First-principles data

At the HSEsol level, W2Co3Pt4 [C2/m, #12] shows a computed VBM–CBM gap of 0.0 eV. At the HISS level, RbCaH6N3 [C2/c, #15] shows a computed widest gap in the density of states around EF of 4.292 eV and a computed energy of the lowest unoccupied state relative to the highest occupied state of 4.292 eV. According to WC, HfTi2N3 [C2/m] has a ΔHf of -2.1 eV/atom. According to EAM (force field), Fe10CoPd [C2/m, #12] has a B0 of 177 GPa.